Calculated properties

Within DFT (PBEsol), trigonal SrMg2As2 (10-11) (P-3m1, trigonal) (film 10.1 angstroms in thickness) is found to have an IP of 3.88 eV.